According to harmonic transition-state theory on RPBE//rev-vdW-DF2, Ta(C2H5)(CH3)3Cl(a) → Ta(C2H4)(CH3)3Cl(a) + H(a) on the Al-terminated (110) face of Al3Ta (remark: the barrier may be far too high, as the path may not begin at the reactant's lowest pose; further bonds break past the saddle) has a log10(k1/s⁻¹), forward step, T = 200 °C of 4.4, a log10(k1/s⁻¹), forward step, T = 300 °C of 5.8, a log10(k1/s⁻¹), forward step, T = 400 °C of 6.9 and a log10 of the reverse rate coefficient in s⁻¹ per surface site at 300 °C, for unit coverages of the reacting species of 7.8.
At the harmonic transition-state theory on r2SCAN+rVV10//rev-vdW-DF2 level, the reaction Sc(C2H4)Br2* → ScBr2* + C2H4* on Al/Sc-terminated Al3Sc(111) (remark: the same calculation in rev-vdW-DF2 missed its lab check on barriers) shows a log10(k1/s⁻¹), forward step, T = 200 °C of 7.9, a log10(k1/s⁻¹), forward step, T = 300 °C of 9.1, a log10(k1/s⁻¹), forward step, T = 400 °C of 9.9 and a log10 of the reverse rate coefficient in s⁻¹ per surface site at 300 °C, for unit coverages of the reacting species of 9.0.